Computed values

rhombohedral Cd4ZnTe5 (R3m) | GGA-PBEsol | mean atomic volume 32.9 Å³ per atom
trigonal Al3InN2As2 (P3m1) | GGA-PBE | density ρ 4.331 g cm⁻³ | average nearest-neighbor distance 2.091 Å | a-axis length 3.687 Å | c-axis length 12.16 Å | ⟨dNN⟩ for Al 1.984 Å | ⟨dNN⟩ for In 2.237 Å
TaNbO5 (P2/m), N substituting for O (next to 2 Nb), 1 in 20 | GGA-PBE | energy of substitution 4.63 eV
monoclinic NiP2SnSe6 (C2), freestanding sheet, layer count 1 | rev-vdW-DF2 | formation energy per atom -0.08 eV per atom
Sr4As2O, film, in (100) orientation,, with a thickness of about 7 Å, orientation given in the ordered crystal's own axes | r²SCAN | WF 2.88 eV
Sc3GaO6 (R3) | GGA-PBE | density ρ 4.343 g cm⁻³ | average nearest-neighbor distance 2.029 Å | a-axis length 5.297 Å | c-axis length 14.19 Å | average distance between Sc and its 6 nearest neighbours 2.141 Å | average distance between Ga and its 6 nearest neighbours 2.058 Å
monoclinic Co2SiGe (P21) | GGA-PBE | ω_max(Γ) of the simulation cell 396.6 1/cm | mixing energy relative to CoSi and CoGe in the P213 structure 25.44 meV/atom
trigonal GeSi3C3Sn (P3m1) | GGA-PBEsol | a-axis length 3.362 Å | c-axis length 11.37 Å